DFT results

## rhombohedral silver tantalate (R3c)
DFT (PBE) results
ρ_calc: 8.977 g/cm3
mean nearest-neighbour distance: 2.081 Å
cell parameter a: 5.565 Å
cell parameter along the c axis: 13.94 Å
Ag-site bond length averaged over the 6 nearest neighbours: 2.639 Å
experiment: a = 5.528, c = 13.716 Å (trigonal); AgTaO3 (perovskite type): density = 9.244 g/cm³ (X-ray cell volume)

## Na6VWO8 (P2)
DFT (PBEsol) results
heat of formation: -2.02 eV per atom

## ScGaInAlO6 (Cm), uniaxially strained by +1.6% along [010], zero transverse strain
DFT (PBE) results
electron effective mass m*: 0.34 mₑ

## germanium monoselenide (GeSe), freestanding sheet, uniaxial strain of +1.6% in the sheet plane, transverse to the shortest primitive vector, no Poisson relaxation
LAK results
remark: doubtful
conduction band minimum below the vacuum level: 3.68 eV